DFT results

SiO2(101) (α-cristobalite, 4.9 single silanols/nm²), band of the Si-O stretch of OH bonded to Al and Si (mixed with the Al-O stretch of OH bonded to Al; one mode per cell) at the reacting site after the step Al-O-H* + Hf(NMe2)4 → Al-O-Hf(NMe2)3* + HNMe2 (earlier: AlMe3 monomer binds at O-H and loses Me as CH4, then H2O replaces the grafted group's Me with OH, releasing CH4 (twice)), cell covering 1.6 square nanometres by r2SCAN+rVV10 (remark: such values missed their lab check in r2SCAN+rVV10; the product may have lower forms; less sure, as it couples to atoms that were held) → harmonic vibrational frequency 819 1/cm, harmonic wavenumber ν̃ of the deuterated analogue (D instead of H) 803 1/cm
a-HfO2 terminated by OH at an areal density of 6.7 nm⁻², band of the bend of OH bonded to two Hf (the 2nd highest in wavenumber of 4 such; one mode per cell) at the reacting site before the step O-H* + HfCl4 → O-HfCl3* + HCl, cell covering 1.2 square nanometres by rev-vdW-DF2 (remark: such values missed their lab check in r2SCAN+rVV10; one small patch, and a learned potential made the glass) → harmonic vibrational frequency 744 1/cm
diamond-cubic Ge [Fd-3m], Bi on Ge's site next to C on Ge's site, at the measured lattice, charge 0, C3v symmetry, local vibrational mode: the highest of 2, 2-fold degenerate by HSE06 (remark: the cell may be too small) → harmonic frequency calculated in the 64-atom host supercell with one k-point 550 1/cm
uncovered (110) face of molybdenum, band of the antisymmetric deformation of CH3 bonded to Mo and Si (mixed with the umbrella of CH3 bonded to Mo and Si; the lower in wavenumber of 2 such; one mode per cell) at the reacting site after the step SiMe3(NMe2) → SiMe3* + NMe2*, cell covering 1.1 square nanometres by PBEsol (remark: such values missed their lab check in r2SCAN+rVV10; the product may have lower forms) → harmonic vibrational frequency 1226 1/cm
hydroxyl-covered (0001) face of alpha-Al2O3 with 15.3 bridged OH groups/nm², band of the Al-O stretch of OH bonded to two Al (mixed with the bend of OH bonded to two Al; one mode per cell) at the reacting site after the step O-H* + (O)2HfCl2* → (O)3HfCl* + HCl (earlier: HfCl4 binds at O-H and loses Cl as HCl, then the grafted group loses Cl as HCl to another O-H), cell covering 1.4 square nanometres by rev-vdW-DF2 (remark: such values missed their lab check in r2SCAN+rVV10; the product may have lower forms; less sure, as it couples to atoms that were held) → harmonic vibrational frequency 682 1/cm
(0001) surface of β-Si3N4 bearing 6.0 NH2 and 6.0 NH per square nanometer, band of the wag of CH2 bonded to two C (one mode per cell) at the reacting site after the step N-H* + Si(nPr)(OMe)3 → N-Si(nPr)(OMe)2* + MeOH, cell covering 1.5 square nanometres by rev-vdW-DF2 (remark: such values missed their lab check in r2SCAN+rVV10; the product may have lower forms) → harmonic vibrational frequency 1318 1/cm
uncovered (0001) face of ruthenium, band of the rock of CH3 bonded to N (the highest in wavenumber of 3 such; one mode per cell) at the reacting site before the step NMe2* → MeN=CH2* + H* (earlier: NMe2 is adsorbed alone), cell covering 1.0 square nanometres by PBEsol (remark: such values missed their lab check in r2SCAN+rVV10) → harmonic vibrational frequency 1159 1/cm
uncovered (111) face of rhodium, band of the O-H stretch of OH bonded to three Rh (one mode per cell) at the reacting site after the step H2O → OH* + H* (H2O dissociates at a bond to H), cell covering 1.0 square nanometres by rev-vdW-DF2 (remark: such values missed their lab check in r2SCAN+rVV10; the product may have lower forms) → harmonic vibrational frequency 3602 1/cm
4H-SiC(0001), with one OH on each top Si atom, band of the O-H stretch of hydrogen-bonded OH bonded to Si (the 2nd highest in wavenumber of 3 such; one mode per cell) at the reacting site after the step O-H* + Hf(NMe2)4 → O-Hf(NMe2)3* + HNMe2, 1.0 nm² cell by rev-vdW-DF2 (remark: an idealized termination; the product may have lower forms) → harmonic vibrational frequency 3289 1/cm
bare Si(001)-2×1, band of the bend of SiH bonded to C and two Si (mixed with the antisymmetric Si-C stretch of C bonded to four Si; skeletal bend at C bonded to four Si; the lower in wavenumber of 2 such; one mode per cell) at the reacting site after the step SiH2Cl2(g) → SiHCl2* + H* (at the two atoms of one dimer (bare Si and bare C)), cell covering 2.4 square nanometres by PBEsol (remark: the product may have lower forms; less sure, as it couples to atoms that were held) → harmonic vibrational frequency 569 1/cm